tetragonal HfTa5Mo4 (P4/mmm, No. 123) was studied in r2SCAN, where its formation energy from the elements equals -0.13 eV/atom.